Simulation summary

vanadium tungsten oxide (VWO5) (P-1)
functional: r²SCAN+U
net spin moment: 0.00 μ_B/atom

SrZn2OTe2 (R3m)
functional: r²SCAN
net spin moment: 0.00 μ_B/atom

tantalum oxide (Ta2O3) (R-3)
functional: r²SCAN
net spin moment: 0.00 μ_B/atom

magnesium cadmium zinc oxide (Mg30CdZnO32) (P4/mmm)
functional: HSE06
net spin moment: 0.00 μ_B/atom

Sr-Pd-Al compound SrPd2Al2 (I4/mmm)
functional: GGA-PBEsol
net spin moment: 0.00 μ_B/atom

magnesium chloride (Fd-3m)
functional: PBE0
net spin moment: 0.00 μ_B/atom

CuAuSiSe3 (Cc)
functional: r²SCAN+rVV10
net spin moment: 0.00 μ_B/atom

TcGa2Sn (P21/c)
functional: r²SCAN+rVV10
net spin moment: 0.00 μ_B/atom

thorium tin silicide (Th5SnSi2) (I4/mcm)
functional: r²SCAN
net spin moment: 0.00 μ_B/atom

silver copper fluoride (Ag2CuF8) (P2_1/c)
functional: r²SCAN
net spin moment: 0.09 μ_B/atom

AlSe (R3m)
functional: HSE06+D3
net spin moment: 0.00 μ_B/atom

YAGG (Y3Ga3Al2O12)
functional: r²SCAN
net spin moment: 0.00 μ_B/atom

magnesium indium boride (Mg2InB2) (P6_3/mmc)
functional: r²SCAN
net spin moment: 0.00 μ_B/atom

InGa2Se3S (Cc)
functional: r²SCAN+rVV10
net spin moment: 0.00 μ_B/atom

strontium tin telluride (Sr3SnTe4) (R-3m)
functional: r²SCAN+rVV10
net spin moment: 0.00 μ_B/atom

strontium scandium oxide (SrSc4O6) (Cmcm)
functional: r²SCAN
net spin moment: 0.00 μ_B/atom

Co-Ni-Ga compound Co7Ni8Ga (Pmm2)
functional: r²SCAN
net spin moment: 1.11 μ_B/atom

Hg2AuPO4 (Pbam)
functional: r²SCAN
net spin moment: 0.00 μ_B/atom

cadmium beryllium selenide (CdBe5Se6) (Cm)
functional: HSE06
net spin moment: 0.00 μ_B/atom

Cu2MgSiSe2S2 (C2)
functional: r²SCAN
net spin moment: 0.00 μ_B/atom

ordered Hg0.25Cd0.75Te (P-43m)
functional: r²SCAN+rVV10
net spin moment: 0.00 μ_B/atom

mercury beryllium telluride (HgBe2Te3) (Fdd2)
functional: r²SCAN
net spin moment: 0.00 μ_B/atom

Y4Rh3PtBiTe3 (R3m)
functional: r²SCAN+rVV10
net spin moment: 0.00 μ_B/atom

lanthanum palladium selenide (La5PdSe4) (I4/mmm)
functional: r²SCAN+rVV10
net spin moment: 0.00 μ_B/atom